{"formula": "aqueous cleavage of the Si-F bond of Si(OH)3-F by water (helped by F⁻)", "case": "with 3 extra explicit water molecules and 1 M etchant, via an associative route", "xc": "LC-ωPBE-D3(BJ)/SMD//B3LYP-D4", "remark": "this method missed its lab check", "Gibbs energy of the reactant complex relative to the separated reactants (25 °C) [kJ/mol]": 5.1, "Gibbs energy of the first transition state relative to the separated reactants (Si-O forms, 25 °C) [kJ/mol]": 37.8, "Gibbs energy of the first intermediate relative to the separated reactants (adduct, 25 °C) [kJ/mol]": 30.7, "Gibbs energy of the second intermediate relative to the separated reactants (adduct, 25 °C) [kJ/mol]": 34.1, "Gibbs energy of the third transition state relative to the separated reactants (Si-F breaks and H transfer, 25 °C) [kJ/mol]": 56.8, "Gibbs energy of the product complex relative to the separated reactants (25 °C) [kJ/mol]": 19.5}
{"formula": "the aqueous cleavage of the Si-F bond of Si(OSiH3)2(OH)-F (a cluster model of fluorinated SiO2) by OH⁻", "case": "3 further explicit waters, etchant at 1 mol/L, associative path", "xc": "LC-ωPBE-D3(BJ)/SMD//B3LYP-D4", "remark": "this method missed its lab check", "Gibbs energy of the reactant complex relative to the separated reactants (25 °C) [kJ/mol]": -25.0, "Gibbs energy of the first transition state relative to the separated reactants (Si-O forms and 2 H transfers, 25 °C) [kJ/mol]": 39.9, "Gibbs energy of the intermediate relative to the separated reactants (adduct, 25 °C) [kJ/mol]": -19.2, "Gibbs energy of the second transition state relative to the separated reactants (Si-F breaks, 25 °C) [kJ/mol]": -7.5, "Gibbs energy of the product complex relative to the separated reactants (25 °C) [kJ/mol]": -31.5}